Calculated properties

compound & case & method & remark & ε$_{vert}$(+1 → 0) − E$_{VBM}$ of 4H-SiC [eV] & Franck-Condon relaxation energy in charge state 0 after the vertical transition from +1 [eV] & ΔQ (+1/0) [amu^½ Å] \\
\hline
O vacancy near the (11$\bar{2}$0)-oriented 4H-SiC/SiO$_2$ interface & d = 3.0 Å from interface 2 into a-SiO$_2$, local coordination 2 × Si & HSE06 & one site in one model; one charge is only metastable; this method missed its lab check; includes rebonding & 1.66 & 2.12 & 4.4 \\